Calculated properties

Sr8Au2N (space group C2/m, monoclinic); r2SCAN+rVV10; formation energy: -0.4 eV/atom
MnSbSe2I (space group C2/m); r2SCAN+rVV10; formation energy: -0.6 eV/atom
SrMoON2 (space group Pmc2_1, orthorhombic); DFT (r2SCAN); formation energy: -1.4 eV/atom
Sr3PtGa2 (space group Pnma); DFT (r2SCAN); formation energy: -0.6 eV/atom
Li2MoBr6 (space group R-3, rhombohedral); r2SCAN+U+rVV10; formation energy: -1.1 eV/atom
Ti2Pt4Cu3 (space group C2/m, monoclinic); DFT (r2SCAN); formation energy: -0.7 eV/atom
KNaCuP2O7 (space group P2_1/c, monoclinic); r2SCAN+U; formation energy: -2.3 eV/atom
ordered RuI2.5Cl0.5 (space group Amm2, orthorhombic); r2SCAN+rVV10; formation energy: -0.2 eV/atom
Sr2AuGaN (space group P21/m); DFT (r2SCAN); formation energy: -0.7 eV/atom
ordered Cs0.6Li0.4I (space group Imm2, orthorhombic); r2SCAN+rVV10; formation energy: -1.6 eV/atom
CoRh12Ir3 (space group P4/mmm); DFT (r2SCAN); formation energy: 0.0 eV/atom
Na4TlCl5 (space group Immm); r2SCAN+rVV10; formation energy: -1.9 eV/atom
Ba2PbWO6 (space group C2/m, monoclinic); DFT (r2SCAN); formation energy: -2.5 eV/atom
Sn2VF6 (space group P-3m1, trigonal); r2SCAN+U; formation energy: -2.5 eV/atom
B3N3H3Br3 (space group Pnma, orthorhombic); r2SCAN+rVV10; formation energy: -0.8 eV/atom
Cs2MoO2S2 (space group C2/c, monoclinic); r2SCAN+rVV10; formation energy: -1.8 eV/atom